Computed values

Task: estimate the DFT-r2SCAN result for CoPd3Cu2Sn6 (P-3m1) (-3% uniaxial strain along [0001]).
Answer: energy difference ΔE with respect to the unstrained lattice 6.408 meV/atom and uniaxial tensile stress (negative in compression) -4.151 GPa

Q: What does DFT-PBE give for brookite TiO₂ (Pbca) (-1.5% [010] uniaxial strain)?
A: The energy difference ΔE with respect to the unstrained lattice is 1.445 meV/atom and the uniaxial tensile stress (negative in compression) is -2.607 GPa.

Q: What does rigid-ion Morse (force field) give for Zr₃SiO₈ (P4̄3m) (+3.6% [110] uniaxial strain)?
A: The energy difference ΔE with respect to the unstrained lattice is 5.555 meV/atom and the uniaxial tensile stress (negative in compression) is 4.886 GPa.

Task: estimate the PET-MAD-S 1.6 (machine-learned potential) result for ZrTi3Si4 (Pm) (-2.4% biaxial strain in the (100) plane).
Answer: energy difference ΔE with respect to the unstrained lattice 17.40 meV/atom and mean biaxial stress (tension positive) -7.779 GPa

Task: estimate the PET-OMat-S+D3(BJ) (machine-learned potential) result for B1 NaBr (+2.4% biaxial strain parallel to (001)).
Answer: energy difference ΔE with respect to the unstrained lattice 4.407 meV/atom and mean biaxial stress (tension positive) 1.083 GPa

Q: What does SevenNet-0 (machine-learned potential) give for Pt₃NiGe₂Si₂ (Pm) (+2.4% [010] uniaxial strain)?
A: The energy difference ΔE with respect to the unstrained lattice is 0.798 meV/atom and the uniaxial tensile stress (negative in compression) is 0.727 GPa.

Task: estimate the r²SCAN+rVV10 result for trigonal Se (P3₂21) (+1% [0001] uniaxial strain) (remark: doubtful: it relaxed to a cell whose proportions differ from the given one's by over 8%).
Answer: energy difference ΔE with respect to the unstrained lattice 0.552 meV/atom and uniaxial tensile stress (negative in compression) 0.630 GPa

Task: estimate the WC result for MgZnO2 (P3m1) (+1% biaxial strain in the (0001) plane).
Answer: energy difference ΔE with respect to the unstrained lattice 1.368 meV/atom and mean biaxial stress (tension positive) 1.831 GPa

Q: What does MACE-MPA-0 (machine-learned potential) give for Ag₇CuNi₄Sn₄ (Pm) (+1% biaxial strain parallel to (010))?
A: The energy difference ΔE with respect to the unstrained lattice is 0.869 meV/atom and the mean biaxial stress (tension positive) is 0.802 GPa.

Q: What does MACE-MPA-0 (machine-learned potential) give for SrPbTi₂O₆ (P4/mmm) ((001) biaxial strain, ε_∥ = -3%, ε_⊥ = 0)?
A: The energy difference ΔE with respect to the unstrained lattice is 31.70 meV/atom and the mean biaxial stress (tension positive) is -14.83 GPa.

Q: What does PET-OMAD-S (machine-learned potential) give for Hf2AgCd (P4mm) (+3% biaxial strain in the (001) plane)?
A: The energy difference ΔE with respect to the unstrained lattice is 8.271 meV/atom and the mean biaxial stress (tension positive) is 1.915 GPa.

Q: What does DFT (LDA) give for Ca2ScVO6 (I4/m) (+1% biaxial strain in the (001) plane)?
A: The energy difference ΔE with respect to the unstrained lattice is 2.069 meV/atom and the mean biaxial stress (tension positive) is 3.028 GPa.